Simulation summary

Task: estimate the DFT (r2SCAN) result for PdCo3 [I4/mmm].
Answer: real part of the dielectric function at 633 nm -11 and imaginary part of the dielectric constant at a wavelength of 633 nm 24

Q: What does DFT (r2SCAN) give for PdNi3La2P4 [P-4m2]?
A: The real part of the dielectric function at 633 nm is 1.2 and the imaginary part of the dielectric constant at a wavelength of 633 nm is 16.

Q: What does r2SCAN+U give for Mn2Ce2RaO7 [I4/mmm]?
A: The real part of the dielectric function at 633 nm is 1.7 and the imaginary part of the dielectric constant at a wavelength of 633 nm is 2.0.

Q: What does DFT (r2SCAN) give for Sr2Ag6Sn [P-3m1]?
A: The real part of the dielectric function at 633 nm is -12 and the imaginary part of the dielectric constant at a wavelength of 633 nm is 16.

Q: What does DFT (r2SCAN) give for Ti8C4N [R-3m]?
A: The real part of the dielectric function at 633 nm is -0.91 and the imaginary part of the dielectric constant at a wavelength of 633 nm is 15.

Task: estimate the DFT (r2SCAN) result for IrRhLa2Ge4 [Amm2].
Answer: real part of the dielectric function at 633 nm -0.17 and imaginary part of the dielectric constant at a wavelength of 633 nm 14

Q: What does DFT (r2SCAN) give for Zn5LaCa4 [P4/mmm]?
A: The real part of the dielectric function at 633 nm is -4.9 and the imaginary part of the dielectric constant at a wavelength of 633 nm is 11.

Q: What does DFT (r2SCAN) give for Sn2GaMg [P4/mmm]?
A: The real part of the dielectric function at 633 nm is -39 and the imaginary part of the dielectric constant at a wavelength of 633 nm is 30.

Q: What does DFT (r2SCAN) give for Al3Au2Sr2 [C2/m]?
A: The real part of the dielectric function at 633 nm is -5.4 and the imaginary part of the dielectric constant at a wavelength of 633 nm is 17.

Task: estimate the DFT (r2SCAN) result for RuZr6Sb2 [P-62m].
Answer: real part of the dielectric function at 633 nm 0.95 and imaginary part of the dielectric constant at a wavelength of 633 nm 21

Q: What does DFT (r2SCAN) give for LaRh6As4 [P-6m2]?
A: The real part of the dielectric function at 633 nm is 10 and the imaginary part of the dielectric constant at a wavelength of 633 nm is 23.

Task: estimate the DFT (r2SCAN) result for FeRuIrGe [F-43m].
Answer: real part of the dielectric function at 633 nm 16 and imaginary part of the dielectric constant at a wavelength of 633 nm 27